Simulation summary

When sodium indate (R-3m) (+0.8% biaxial strain in the (0001) plane) is calculated with PBEsol, the me* is 0.27 m0.
When sodium molybdate (Cmcm) is calculated with optB88-vdW (remark: doubtful), the me* is 5.02 m0.
When α-arsenic monosulfide (+5.4% shear strain between [010] and [001]) is calculated with rev-vdW-DF2, the me* is 0.75 m0.
When Pb3Ti2SnO9 (Cm) (+3% shear strain between [001] and [010]) is calculated with PBE, the me* is 1.32 m0.
We ran PBE on tetragonal LLTO (LaLiTi2O6) (remark: doubtful) and found that its me* is 0.64 m0.
We ran PBE on Ba2CaHf3O9 (Amm2) (-1.2% uniaxial strain along [100]) and found that its me* is 0.58 m0.
We ran PBE on silicon carbide (P3m1) (-1.5% biaxial strain in the (10-10) plane) and found that its me* is 0.35 m0. Experiment gives unstrained SiC (α, wurtzite, P63mc) an electron mass of 0.6 m_e.
When tetragonal calcium titanium oxide perovskite (-3% uniaxial strain along [110], other dimensions held) is calculated with r2SCAN (remark: doubtful), the me* is 0.90 m0.
When elpasolite cesium sodium yttrium chloride (at 1.5 GPa) is calculated with LDA, the me* is 1.29 m0.
We ran r2SCAN on BiAlO3 (I4/mcm) (on the lattice of InAlO3) and found that its me* is 0.24 m0.
We ran GLLB-SC on LiNbO3-type zinc metagermanate and found that its me* is 0.25 m0.
We ran PBEsol on ZrWO5 (Pm) (+1% biaxial strain in the (001) plane) (remark: doubtful) and found that its me* is 0.64 m0.
We ran revTPSS on CsTlTiF6 (P3m1) (remark: doubtful) and found that its me* is 7.37 m0.
We ran r2SCAN on CaCo2O4 (Fd-3m) and found that its me* is 1.31 m0.
We ran r2SCAN on Ba2CaTi3O9 (Cmmm) (+3.6% shear strain between [001] and [100]) (remark: doubtful: the result may have an error that comes from the set-up or the analysis) and found that its me* is 0.62 m0.
When wurtzite AlSb (P63mc) is calculated with PBEsol, the me* is 0.15 m0. Experiment gives AlSb (F-43m) an electron mass of 0.3 m_e (approximate).